Simulation summary

Within DFT-r2SCAN, an In atom (with a share of the trapped electrons; neighbours O at 2.22, 2.26, 2.32 and 2.35 Å; nearest metal Zn at 2.97 Å; 1.72 Å from the defect) at an O vacancy (charge 0; the missing O was bonded to 3 In and 1 Zn; nearest metals In at 1.7 Å, Zn at 1.8 Å, In at 2.1 Å, In at 2.6 Å and Zn at 3.5 Å) in amorphous InGaZnO_x (In/Ga/Zn molar ratio 2/1/2) (remark: a learned potential made the glass) is found to have a gain of s electrons in the atom's sphere (relative to the same atom without the defect) of 0.15.
A Zn atom (with a share of the trapped electrons; neighbours O at 1.95, 1.98 and 2.08 Å; nearest metal Ga at 2.37 Å; 4.7 Å from the defect) at an O vacancy holding one H (charge -1; as H on metal; the missing O was bonded to 1 Ga and 2 Zn; nearest metals Zn at 1.5 Å, Zn at 2.1 Å, Ga at 2.7 Å, Ga at 2.9 Å and Ga at 3.4 Å) in amorphous gallium-zinc oxide (1:1 Ga:Zn) was studied in DFT-r2SCAN (remark: a learned potential made the glass; metals trap two of the electrons), where its gain of s electrons in the atom's sphere (relative to the same atom without the defect) equals 0.09.
Within DFT-r2SCAN, an In atom (with a share of the trapped electrons; neighbours O at 2.14, 2.19 and 2.23 Å; nearest metal Ga at 2.99 Å; 1.63 Å from the defect) at an O vacancy (charge 0; the missing O was bonded to 1 In and 2 Ga; nearest metals In at 1.6 Å, Ga at 1.8 Å, Ga at 2.1 Å, In at 2.9 Å and In at 3.6 Å) in amorphous In-Ga-Zn oxide (In:Ga:Zn = 2:3:1) (remark: a learned potential made the glass) is found to have a gain of s electrons in the atom's sphere (relative to the same atom without the defect) of 0.16.
Within DFT-r2SCAN, an In atom (with a share of the trapped electrons; neighbours O at 2.11, 2.18, 2.22 and 2.47 Å; nearest metal Ga at 2.68 Å; 3.66 Å from the defect) at interstitial H (charge -1; as a hydroxyl; nearest metals Ga at 2.2 Å, Ga at 2.3 Å, Ga at 2.3 Å, Ga at 2.6 Å and Ga at 2.7 Å) in amorphous In-Ga oxide (In:Ga = 1:5) (remark: a learned potential made the glass; metals trap two of the electrons, and in HSE06 such forms are almost never as stable as charge +1; includes a lasting rearrangement of the glass) is found to have a gain of s electrons in the atom's sphere (relative to the same atom without the defect) of 0.17.
Within DFT-r2SCAN, a Ga atom (with a share of the trapped electrons; neighbours O at 1.85, 1.89 and 1.94 Å; nearest metal Ga at 2.42 Å; 1.59 Å from the defect) at an O vacancy holding one H (charge -1; as H on metal; the missing O was bonded to 2 Ga and 1 Zn; nearest metals Ga at 1.6 Å, Ga at 1.6 Å, Zn at 2.3 Å, Ga at 2.9 Å and Ga at 3.1 Å) in amorphous Ga-Zn oxide (Ga:Zn = 5:1) (remark: a learned potential made the glass; metals trap two of the electrons) is found to have a gain of s electrons in the atom's sphere (relative to the same atom without the defect) of 0.10.
A Zn atom (with a share of the trapped electrons; neighbours O at 2.01, 2.02 and 2.26 Å; nearest metal Zn at 2.84 Å; 1.58 Å from the defect) at an O vacancy with one H 2.3 Å away (charge -1; as H on metal; the missing O was bonded to 2 In and 2 Zn; the metals nearest to the vacant site are Zn at 1.6 Å, In at 1.8 Å, Zn at 1.9 Å, In at 2.3 Å and Ga at 3.4 Å) in amorphous InGaZnO₄ quenched at 270 K/ps was studied in DFT-r2SCAN (remark: a learned potential made the glass; it may ionize in a larger cell; metals trap two of the electrons, and in HSE06 such forms are almost never as stable as charge +1), where its gain of s electrons in the atom's sphere (relative to the same atom without the defect) equals 0.05.
Within DFT-r2SCAN, a Zn atom (with a share of the trapped electrons; neighbours O at 1.94 and 1.99 Å; H at 1.88 Å; nearest metal Zn at 2.76 Å; 1.88 Å from the defect) at an O vacancy holding one H (charge -1; as H on metal; the missing O was bonded to 1 In and 2 Zn; nearest metals Zn at 1.8 Å, In at 2.4 Å, Zn at 2.4 Å, In at 3.4 Å and Zn at 3.7 Å) in amorphous indium-zinc oxide (1:1 In:Zn) (remark: a learned potential made the glass; it may ionize in a larger cell; metals trap two of the electrons, and in HSE06 such forms are almost never as stable as charge +1) is found to have a gain of s electrons in the atom's sphere (relative to the same atom without the defect) of 0.06.
An In atom (with a share of the trapped electrons; neighbours O at 2.03, 2.18 and 2.26 Å; nearest metal In at 2.77 Å; 2.91 Å from the defect) at interstitial H (charge -1; as a hydroxyl; nearest metals In at 2.7 Å, In at 2.8 Å, In at 2.9 Å, In at 3.2 Å and In at 3.7 Å) in In₂O₃ with an amorphous structure was studied in DFT-r2SCAN (remark: a learned potential made the glass; metals trap two of the electrons, and in HSE06 such forms are almost never as stable as charge +1), where its gain of s electrons in the atom's sphere (relative to the same atom without the defect) equals 0.17.
A Zn atom (with a share of the trapped electrons; neighbours O at 1.94, 1.98 and 1.99 Å; nearest metal In at 2.72 Å; 2.77 Å from the defect) at interstitial H (charge -1; as a hydroxyl; nearest metals Zn at 2.4 Å, Zn at 2.4 Å, Zn at 2.6 Å, Zn at 2.8 Å and In at 2.9 Å) in amorphous indium-zinc oxide (1:5 In:Zn) was studied in DFT-r2SCAN (remark: a learned potential made the glass; it may ionize in a larger cell; metals trap two of the electrons, and in HSE06 such forms are almost never as stable as charge +1), where its gain of s electrons in the atom's sphere (relative to the same atom without the defect) equals 0.10.
Within DFT-r2SCAN, an In atom (with a share of the trapped electrons; neighbours O at 2.08, 2.19, 2.31 and 2.38 Å; nearest metal Ga at 2.71 Å; 3.11 Å from the defect) at an O vacancy holding one H (charge -1; as H on metal; the missing O was bonded to 1 In and 2 Ga; nearest metals Ga at 1.9 Å, In at 2.0 Å, Ga at 2.5 Å, Zn at 2.7 Å and In at 3.1 Å) in amorphous InGaZnO_x (In/Ga/Zn molar ratio 1/2/1) (remark: a learned potential made the glass; metals trap two of the electrons, and in HSE06 such forms are almost never as stable as charge +1; includes a lasting rearrangement of the glass) is found to have a gain of s electrons in the atom's sphere (relative to the same atom without the defect) of 0.14.